DFT results

Crystal & System & Theory & Remark & Result \\
\hline
amorphous InGaZnO4 (cooled at 3 K/ps) & O atom (neighbours Ga at 1.80 Å (which has 4 O), Zn at 1.94 Å (4 O), Zn at 1.95 Å (4 O)), defect-free, quenched sample 1, 1 eV broadening, energy scale calibrated to ZnO's measured peak & r2SCAN with half a core hole & such values missed their lab check; a learned potential made the glass & O K-edge absorption onset at a cross section of 0.25 Mb 532.19 eV; center of mass of the O K-edge XAS spectrum between 528 and 548 eV 539.04 eV; E$_{peak}$ (O K-edge XAS, peak 1 of 2) 536.9 eV; O K-edge NEXAFS peak energy (2nd peak out of 2) 544.6 eV \\
amorphous In-Zn-O with In:Zn = 1:1 & O atom (neighbours Zn at 1.92 Å (which has 4 O), In at 2.15 Å (6 O), In at 2.18 Å (6 O), In at 2.26 Å (6 O)), quenched sample no. 4, free of defects, convolved with a 1 eV broadening function, energies calibrated on the observed peak of ZnO & r2SCAN with half a core hole & such values missed their lab check; a learned potential made the glass & O K-edge absorption onset at a cross section of 0.25 Mb 531.76 eV; center of mass of the O K-edge XAS spectrum between 528 and 548 eV 538.75 eV; E$_{peak}$ (O K-edge XAS, peak 1 of 3) 534.4 eV; O K-edge NEXAFS peak energy (2nd peak out of 3) 538.1 eV; energy of the 3rd of 3 absorption maxima at the oxygen K edge 541.0 eV \\
amorphous In-Ga-O with In:Ga = 3:1 & O atom (neighbours Ga at 1.88 Å (which has 4 O), In at 2.16 Å (6 O), In at 2.25 Å (5 O), In at 2.25 Å (6 O)), quenched sample no. 3, free of defects, convolved with a 1 eV broadening function, energies calibrated on the observed peak of ZnO & LAK with a full core hole on r2SCAN geometries & such values missed their lab check; a learned potential made the glass & O K-edge absorption onset at a cross section of 0.25 Mb 532.14 eV; center of mass of the O K-edge XAS spectrum between 528 and 548 eV 538.63 eV; E$_{peak}$ (O K-edge XAS, peak 1 of 3) 535.9 eV; O K-edge NEXAFS peak energy (2nd peak out of 3) 538.5 eV; energy of the 3rd of 3 absorption maxima at the oxygen K edge 547.1 eV \\
amorphous 5:1:3 indium-gallium-zinc oxide & O atom (neighbours Ga at 1.84 Å (which has 4 O), Zn at 1.94 Å (4 O), In at 2.08 Å (5 O); 3.46 Å from the defect) at an O vacancy (charge +2; the missing O was bonded to 3 In and 1 Zn; nearest metals Zn at 2.1 Å, In at 2.5 Å, In at 2.8 Å, In at 2.9 Å and Zn at 3.2 Å), smeared by 1 eV, energy axis anchored to the peak position measured for ZnO & LAK with a full core hole on r2SCAN geometries & such values missed their lab check; a learned potential made the glass; includes a lasting rearrangement of the glass & O K-edge absorption onset at a cross section of 0.25 Mb 532.17 eV; center of mass of the O K-edge XAS spectrum between 528 and 548 eV 538.37 eV; E$_{peak}$ (O K-edge XAS, peak 1 of 2) 535.1 eV; O K-edge NEXAFS peak energy (2nd peak out of 2) 544.4 eV \\
amorphous 1:1:2 indium-gallium-zinc oxide & O atom (neighbours Ga at 1.83 Å (which has 4 O), Ga at 1.84 Å (4 O), In at 2.21 Å (6 O)), quenched sample no. 1, free of defects, convolved with a 1 eV broadening function, energies calibrated on the observed peak of ZnO & r2SCAN with a full core hole & such values missed their lab check; a learned potential made the glass & O K-edge absorption onset at a cross section of 0.25 Mb 532.49 eV; center of mass of the O K-edge XAS spectrum between 528 and 548 eV 538.54 eV; E$_{peak}$ (O K-edge XAS, peak 1 of 2) 535.4 eV; O K-edge NEXAFS peak energy (2nd peak out of 2) 539.7 eV \\
amorphous 2:1:1 indium-gallium-zinc oxide & O atom (neighbours Ga at 2.06 Å (which has 5 O), Zn at 2.09 Å (5 O), In at 2.11 Å (6 O), In at 2.23 Å (6 O)), defect-free melt-quenched model 2, after rearrangement to a lower-energy configuration, 1 eV broadening, energies calibrated against the measured peak of ZnO & LAK with a full core hole on r2SCAN geometries & such values missed their lab check; a learned potential made the glass & O K-edge absorption onset at a cross section of 0.25 Mb 531.85 eV; center of mass of the O K-edge XAS spectrum between 528 and 548 eV 538.36 eV; E$_{peak}$ (O K-edge XAS, peak 1 of 3) 535.1 eV; O K-edge NEXAFS peak energy (2nd peak out of 3) 537.2 eV; energy of the 3rd of 3 absorption maxima at the oxygen K edge 541.7 eV \\
amorphous In-Ga-Zn oxide (In:Ga:Zn = 1:3:2) & O atom (neighbours Ga at 1.85 Å (which has 4 O), Zn at 2.10 Å (4 O), In at 2.11 Å (5 O)), defect-free, quenched sample 2, 1 eV broadening, energy scale calibrated to ZnO's measured peak & r2SCAN with a full core hole & such values missed their lab check; a learned potential made the glass & O K-edge absorption onset at a cross section of 0.25 Mb 531.99 eV; center of mass of the O K-edge XAS spectrum between 528 and 548 eV 538.16 eV; E$_{peak}$ (O K-edge XAS, peak 1 of 2) 533.7 eV; O K-edge NEXAFS peak energy (2nd peak out of 2) 542.7 eV \\
amorphous 1:1:4 indium-gallium-zinc oxide & O atom (neighbours Ga at 1.81 Å (which has 4 O), Zn at 1.92 Å (4 O), Zn at 1.95 Å (4 O)), quenched sample no. 4, free of defects, convolved with a 1 eV broadening function, energies calibrated on the observed peak of ZnO & r2SCAN with a full core hole & such values missed their lab check; a learned potential made the glass & O K-edge absorption onset at a cross section of 0.25 Mb 532.29 eV; center of mass of the O K-edge XAS spectrum between 528 and 548 eV 538.56 eV; E$_{peak}$ (O K-edge XAS, peak 1 of 3) 535.7 eV; O K-edge NEXAFS peak energy (2nd peak out of 3) 540.4 eV; energy of the 3rd of 3 absorption maxima at the oxygen K edge 546.8 eV \\
amorphous 2:1:2 indium-gallium-zinc oxide & O atom (neighbours Zn at 1.88 Å (which has 3 O), Zn at 1.94 Å (4 O), In at 2.03 Å (6 O); 3.02 Å from the defect) at an O vacancy (charge 0; the missing O was bonded to 1 In and 3 Zn; nearest metals Zn at 1.5 Å, Zn at 1.6 Å, In at 2.0 Å, Zn at 3.1 Å and Ga at 3.6 Å), smeared by 1 eV, energy axis anchored to the peak position measured for ZnO & LAK with a full core hole on r2SCAN geometries & such values missed their lab check; a learned potential made the glass & O K-edge absorption onset at a cross section of 0.25 Mb 531.44 eV; center of mass of the O K-edge XAS spectrum between 528 and 548 eV 538.46 eV; E$_{peak}$ (O K-edge XAS, peak 1 of 4) 533.7 eV; O K-edge NEXAFS peak energy (2nd peak out of 4) 537.3 eV; energy of the 3rd of 4 absorption maxima at the oxygen K edge 539.6 eV; O K-edge XAS peak position (4th of 4 peaks) 546.3 eV \\
amorphous In-Zn-O with In:Zn = 1:3 & O atom (neighbours Zn at 1.91 Å (which has 3 O), Zn at 2.06 Å (5 O), Zn at 2.13 Å (5 O), In at 2.16 Å (5 O)), quenched sample no. 4, free of defects, convolved with a 1 eV broadening function, energies calibrated on the observed peak of ZnO & LAK with a full core hole on r2SCAN geometries & such values missed their lab check; a learned potential made the glass & O K-edge absorption onset at a cross section of 0.25 Mb 531.78 eV; center of mass of the O K-edge XAS spectrum between 528 and 548 eV 538.23 eV; E$_{peak}$ (O K-edge XAS, peak 1 of 4) 533.0 eV; O K-edge NEXAFS peak energy (2nd peak out of 4) 535.4 eV; energy of the 3rd of 4 absorption maxima at the oxygen K edge 537.6 eV; O K-edge XAS peak position (4th of 4 peaks) 543.6 eV \\
amorphous 3:1:1 indium-gallium-zinc oxide & O atom (neighbours Ga at 1.89 Å (which has 4 O), Zn at 1.97 Å (3 O), Zn at 2.09 Å (5 O), In at 2.16 Å (5 O); 2.58 Å from the defect) at an O vacancy (charge +2; the missing O was bonded to 2 In and 2 Zn; nearest metals In at 2.2 Å, In at 2.3 Å, Zn at 2.4 Å, Zn at 2.8 Å and Zn at 3.0 Å), smeared by 1 eV, energy axis anchored to the peak position measured for ZnO & r2SCAN with a full core hole & such values missed their lab check; a learned potential made the glass & O K-edge absorption onset at a cross section of 0.25 Mb 532.55 eV; center of mass of the O K-edge XAS spectrum between 528 and 548 eV 538.52 eV; E$_{peak}$ (O K-edge XAS, peak 1 of 2) 535.0 eV; O K-edge NEXAFS peak energy (2nd peak out of 2) 538.5 eV \\
amorphous 3:1:2 indium-gallium-zinc oxide & O atom (neighbours Ga at 1.90 Å (which has 4 O), Zn at 1.96 Å (3 O), Zn at 2.08 Å (4 O), In at 2.26 Å (5 O); 2.98 Å from the defect) at an O vacancy (charge +2; the missing O was bonded to 1 In and 2 Zn; nearest metals Zn at 2.2 Å, In at 2.6 Å, Zn at 2.9 Å, Zn at 3.2 Å and In at 3.2 Å), smeared by 1 eV, energy axis anchored to the peak position measured for ZnO & r2SCAN with a full core hole & such values missed their lab check; a learned potential made the glass & O K-edge absorption onset at a cross section of 0.25 Mb 532.55 eV; center of mass of the O K-edge XAS spectrum between 528 and 548 eV 538.25 eV; E$_{peak}$ (O K-edge XAS, peak 1 of 2) 534.0 eV; O K-edge NEXAFS peak energy (2nd peak out of 2) 537.1 eV \\
amorphous In-Ga-Zn oxide (In:Ga:Zn = 1:2:1) & O atom (neighbours Ga at 1.86 Å (which has 3 O), Ga at 1.89 Å (5 O), Zn at 1.93 Å (4 O); 2.48 Å from the defect) at an O vacancy (charge 0; the missing O was bonded to 2 Ga and 1 Zn; nearest metals Ga at 1.5 Å, Ga at 1.6 Å, Zn at 2.1 Å, Zn at 3.4 Å and Ga at 3.5 Å), 1 eV broadening, energy scale calibrated to ZnO's measured peak & LAK with a full core hole on r2SCAN geometries & such values missed their lab check; a learned potential made the glass & O K-edge absorption onset at a cross section of 0.25 Mb 532.06 eV; center of mass of the O K-edge XAS spectrum between 528 and 548 eV 538.99 eV; E$_{peak}$ (O K-edge XAS, peak 1 of 3) 534.0 eV; O K-edge NEXAFS peak energy (2nd peak out of 3) 538.9 eV; energy of the 3rd of 3 absorption maxima at the oxygen K edge 543.9 eV \\
amorphous 4:2:3 indium-gallium-zinc oxide & O atom (neighbours Zn at 1.94 Å (which has 4 O), Ga at 2.06 Å (5 O), Zn at 2.12 Å (5 O), In at 2.30 Å (5 O); 3.25 Å from the defect) at an O vacancy (charge 0; the missing O was bonded to 3 In and 1 Zn; nearest metals In at 1.8 Å, Zn at 1.8 Å, In at 2.5 Å, In at 3.1 Å and Zn at 3.6 Å), smeared by 1 eV, energy axis anchored to the peak position measured for ZnO & LAK with a full core hole on r2SCAN geometries & such values missed their lab check; a learned potential made the glass & O K-edge absorption onset at a cross section of 0.25 Mb 531.36 eV; center of mass of the O K-edge XAS spectrum between 528 and 548 eV 538.40 eV; E$_{peak}$ (O K-edge XAS, peak 1 of 2) 534.2 eV; O K-edge NEXAFS peak energy (2nd peak out of 2) 541.9 eV \\
amorphous 4:1:1 indium-gallium-zinc oxide & O atom (neighbours In at 2.08 Å (which has 5 O), In at 2.16 Å (6 O), In at 2.17 Å (6 O), In at 2.50 Å (6 O)), quenched sample no. 2, free of defects, convolved with a 1 eV broadening function, energies calibrated on the observed peak of ZnO & LAK with a full core hole on r2SCAN geometries & such values missed their lab check; a learned potential made the glass & O K-edge absorption onset at a cross section of 0.25 Mb 531.22 eV; center of mass of the O K-edge XAS spectrum between 528 and 548 eV 538.24 eV; E$_{peak}$ (O K-edge XAS, peak 1 of 2) 533.5 eV; O K-edge NEXAFS peak energy (2nd peak out of 2) 538.8 eV \\
amorphous 2:2:1 indium-gallium-zinc oxide & O atom (neighbours Ga at 1.81 Å (which has 4 O), Ga at 1.92 Å (5 O), In at 2.18 Å (6 O)), quenched sample no. 1, free of defects, convolved with a 1 eV broadening function, energies calibrated on the observed peak of ZnO & r2SCAN with a full core hole & such values missed their lab check; a learned potential made the glass & O K-edge absorption onset at a cross section of 0.25 Mb 532.29 eV; center of mass of the O K-edge XAS spectrum between 528 and 548 eV 538.25 eV; E$_{peak}$ (O K-edge XAS, peak 1 of 2) 535.8 eV; O K-edge NEXAFS peak energy (2nd peak out of 2) 543.9 eV \\
amorphous 10:1:1 indium-gallium-zinc oxide & O atom (neighbours In at 2.10 Å (which has 6 O), Ga at 2.11 Å (5 O), In at 2.16 Å (6 O), In at 2.17 Å (6 O)), quenched sample no. 2, free of defects, convolved with a 1 eV broadening function, energies calibrated on the observed peak of ZnO & r2SCAN with a full core hole & such values missed their lab check; a learned potential made the glass & O K-edge absorption onset at a cross section of 0.25 Mb 531.92 eV; center of mass of the O K-edge XAS spectrum between 528 and 548 eV 538.42 eV; E$_{peak}$ (O K-edge XAS, peak 1 of 3) 534.3 eV; O K-edge NEXAFS peak energy (2nd peak out of 3) 539.1 eV; energy of the 3rd of 3 absorption maxima at the oxygen K edge 544.5 eV \\
amorphous 1:3:6 indium-gallium-zinc oxide & O atom (neighbours Ga at 1.85 Å (which has 4 O), Ga at 1.96 Å (4 O), Zn at 2.05 Å (4 O), Zn at 2.13 Å (5 O)), quenched sample no. 1, free of defects, convolved with a 1 eV broadening function, energies calibrated on the observed peak of ZnO & LAK with a full core hole on r2SCAN geometries & such values missed their lab check; a learned potential made the glass & O K-edge absorption onset at a cross section of 0.25 Mb 532.76 eV; center of mass of the O K-edge XAS spectrum between 528 and 548 eV 538.56 eV; photon energy at the only peak of the oxygen K-edge X-ray absorption spectrum 535.0 eV \\
amorphous Ga2O3 & O atom (neighbours Ga at 1.83 Å (which has 4 O), Ga at 1.92 Å (5 O), Ga at 1.93 Å (4 O)), defect-free, quenched sample 2, 1 eV broadening, energy scale calibrated to ZnO's measured peak & r2SCAN with a full core hole & such values missed their lab check; a learned potential made the glass & O K-edge absorption onset at a cross section of 0.25 Mb 532.83 eV; center of mass of the O K-edge XAS spectrum between 528 and 548 eV 539.08 eV; E$_{peak}$ (O K-edge XAS, peak 1 of 4) 534.2 eV; O K-edge NEXAFS peak energy (2nd peak out of 4) 536.9 eV; energy of the 3rd of 4 absorption maxima at the oxygen K edge 538.7 eV; O K-edge XAS peak position (4th of 4 peaks) 546.4 eV \\
amorphous In-Ga-O with In:Ga = 1:1 & O atom (neighbours Ga at 1.88 Å (which has 4 O), Ga at 1.93 Å (5 O), Ga at 1.98 Å (5 O)), quenched sample no. 2, free of defects, convolved with a 1 eV broadening function, energies calibrated on the observed peak of ZnO & r2SCAN with a full core hole & such values missed their lab check; a learned potential made the glass & O K-edge absorption onset at a cross section of 0.25 Mb 532.66 eV; center of mass of the O K-edge XAS spectrum between 528 and 548 eV 538.69 eV; E$_{peak}$ (O K-edge XAS, peak 1 of 2) 535.0 eV; O K-edge NEXAFS peak energy (2nd peak out of 2) 537.8 eV \\